Computed values

formula  symmetry  system  functional  remark  defect formation energy [eV]
tausonite (SrTiO3)  -  neutral Ti vacancy, supercell size: 35 atoms, reference: pure elements  PBEsol  -  15.4
GaAlP2  R3m  neutral Ga-on-Al antisite, 28-atom cell, from the pure elements  LDA  doubtful: it includes the strain energy of another functional's geometry  0.4
ordered Ga0.5Al3.5N3P  P1  neutral Al interstitial, supercell size: 32 atoms, reference: pure elements  PBE  -  2.9
HfSnGe2O8  Cmm2  neutral H in an interstitial position, supercell size: 24 atoms, reference: pure elements  LDA  doubtful: it includes the strain energy of another functional's geometry  0.4